Calculated properties

transition-state theory on HSE06-D3(BJ)//r2SCAN+rVV10 run on β-Si₃N₄(0001) surface with OH and NH densities of 6.0 and 6.0 nm⁻², respectively, reaction O-[C3H9Si]* + HfCl4 → O-HfCl3* + [C3H9Si]Cl at a full inhibitor layer of (dimethylamino)trimethylsilane (bound by SiMe3(NMe2) + H* → SiC3H9* + C2H7N; 2.0 per nm²), lateral cell area 1.50 nm², under 10 Pa of gas (remark: not checked against measurements; the slab has a lower form; with estimated vibrations) finished: log10 of the first-order rate constant for reaction of the adsorbed species, in s⁻¹, at 250 °C = -5.2
transition-state theory on optB88-vdW//r2SCAN+rVV10 run on a-Al₂O₃ (7.2 OH/nm²), reaction O-H* + MoO2Cl2 → O-MoO2Cl* + HCl at a full inhibitor layer of hexanethiol (bound by HexSH + OH* → C6H13S* + H2O; 4.5 per nm²), less one molecule per cell,, lateral cell area 1.11 nm², under 10 Pa of gas (remark: not checked against measurements; from a constrained structure, not a true saddle; one patch of a glass that a learned potential made; the slab has a lower form; with estimated vibrations) finished: log10 of the first-order rate constant for reaction of the adsorbed species, in s⁻¹, at 400 °C = 4.7
transition-state theory on rev-vdW-DF2//r2SCAN+rVV10 run on a-TiO₂ (4.1 OH/nm²), reaction [C5H7O2]* + Hf(NMe2)4 → NMe2* + [C5H7O2]Hf(NMe2)3* (Hf(NMe2)4 = tetrakis(dimethylamido)hafnium) at a full inhibitor layer of acetylacetone (enol) (bound by Hacac + OH* → C5H7O2* + H2O; 2.0 per nm²), less one molecule per cell,, lateral cell area 1.46 nm², under 10 Pa of gas (remark: not checked against measurements; from a constrained structure, not a true saddle; one patch of a glass that a learned potential made; with estimated vibrations) finished: log10 of the first-order rate constant for reaction of the adsorbed species, in s⁻¹, at 250 °C = -1.4
transition-state theory on rev-vdW-DF2//r2SCAN+rVV10 run on a-SiO₂ (4.1 OH/nm²), reaction CF3COOH → O2CCF3* + H* (opening one of the surface's Si-O bonds), lateral cell area 1.45 nm², under 10 Pa of gas (remark: this method missed its lab check on sticking probabilities; a lower path may exist; one patch of a glass that a learned potential made; the slab has a lower form; with estimated vibrations) finished: log10 of the first-order rate constant for reaction of the adsorbed species, in s⁻¹, at 250 °C = -1.9
transition-state theory on optB88-vdW//r2SCAN+rVV10 run on clean Ru(0001) surface, reaction Ru(chd)(CO)3 → C9H7O3Ru* + H* (by C-H scission; Ru(chd)(CO)3 = tricarbonyl(1,3-cyclohexadiene)ruthenium) at a full inhibitor layer of butanethiol (bound by BuSH → C4H9S* + ½ H2; 5.7 per nm²), lateral cell area 1.57 nm², under 10 Pa of gas (remark: not checked against measurements; from a constrained structure, not a true saddle; with estimated vibrations) finished: log10 of the first-order rate constant for reaction of the adsorbed species, in s⁻¹, at 250 °C = -46.7
transition-state theory on rev-vdW-DF2//r2SCAN+rVV10 run on amorphous HfO2 with 6.7 OH per nm², reaction O-[C3H9Si]* + Hf(OtBu)4 → O-Hf(OtBu)3* + [C3H9Si]OtBu (Hf(OtBu)4 = tetrakis(tert-butoxo)hafnium) at a full inhibitor layer of (dimethylamino)trimethylsilane (bound by SiMe3(NMe2) + H* → SiC3H9* + C2H7N; 2.5 per nm²), less one molecule per cell,, 1.19 nm² cell, gas at 10 Pa (remark: not checked against measurements; an unconfirmed saddle; crowded by its periodic images; one patch of a glass that a learned potential made; with estimated vibrations) finished: log10 of the first-order rate constant for reaction of the adsorbed species, in s⁻¹, at 250 °C = -10.5
transition-state theory on optB88-vdW//r2SCAN+rVV10 run on clean (100) surface of TiN, reaction [C6H5N]H* + MoF6 → [C6H5N]MoF5* + HF at a full inhibitor layer of aniline (bound by aniline → C6H6N* + ½ H2; 4.5 per nm²), less one molecule per cell,, lateral cell area 1.78 nm², under 10 Pa of gas (remark: not checked against measurements; from a constrained structure, not a true saddle; the adsorbed precursor is ionized, so this holds only at about one per cell; the top may be a constrained point on the way into the layer; with estimated vibrations) finished: log10 of the first-order rate constant for reaction of the adsorbed species, in s⁻¹, at 400 °C = 9.9
transition-state theory on optB88-vdW//r2SCAN+rVV10 run on W native oxide, modeled as a-WO₃ with 4.1 OH/nm², reaction BuPO3H2 → O2P(OH)Bu* + H* (by O-H scission; BuPO3H2 = butylphosphonic acid), lateral cell area 1.46 nm², under 10 Pa of gas (remark: r2SCAN+rVV10 missed its lab check on sticking probabilities; a lower path may exist; one patch of a glass that a learned potential made; with estimated vibrations) finished: log10 of the first-order rate constant for reaction of the adsorbed species, in s⁻¹, at 250 °C = 7.4